When H2O(ads) → OH(ads) + H(ads) on Ru(0001) with 1.3 nm⁻² of preadsorbed hexafluoroacetylacetonate (1.59 nm² cell, hfac: hexafluoroacetylacetonate) is calculated with RPBE//rev-vdW-DF2 (remark: the barrier may be too high, as the path starts above the reactants' lowest state; the clean surface's cell may differ in width), the ΔETS relative to the clean surface (gas-phase reference for both) is 0.06 eV.
When fluorine-assisted activation H2* + F* → HF* + H* on Rh(111) precovered with 11.9 F per nm² (slab area 1.01 × 10⁻¹⁴ cm² per cell) is calculated with rev-vdW-DF2 (remark: this method missed its lab check on clean surfaces' barriers; it binds differently on the clean surface), the ΔETS relative to the clean surface (gas-phase reference for both) is 1.58 eV.
When the reaction MoCp(CO)2(NO)* + O* → Mo(cyclo[CCHCHCHCH])(CO)2(NO)* + OH* on Mo(110) precovered with 11.4 O per nm² (1.75 nm² cell) is calculated with rev-vdW-DF2 (remark: this method missed its lab check on clean surfaces' barriers; the layer has a lower arrangement that the search missed; the layer rearranges into a higher form than its reference, and a lower one may exist; the clean surface's cell may differ in width), the ΔETS relative to the clean surface (gas-phase reference for both) is 3.52 eV.
We ran RPBE//rev-vdW-DF2 on the reaction Ir(C2H4)2(Cp)* → Ir(C2H4)2* + (Cp)* on Ir(111) precovered with 3.7 NH per nm² (slab area 1.61 × 10⁻¹⁴ cm² per cell) (remark: the layer has a lower arrangement that the search missed; the search may have missed a lower arrangement of the layer; a lower path, on which other bonds change too, may exist; the clean surface's value is doubtful; the saddle is mainly another motion than the bond's breaking; it binds differently on the clean surface) and found that its ΔETS relative to the clean surface (gas-phase reference for both) is 1.38 eV.